DFT results

unsupported (010) nanosheet comprising 5 cationic layers of antipolar Pbca-HfO₂, bare slab, Miller indices for a 10.0 × 5.2 × 5.0 Å cell / LDA on r2SCAN+rVV10 geometries (remark: not checked against measurements; it may have no barrier to the lower form; only metastable) / surface energy σ (mean of both faces): 2.0 J m⁻² / relative energy ΔE referenced to monoclinic P21/c bulk: 668.9 meV per cation / absolute difference in E_vac between the top and bottom surfaces: 0.00 eV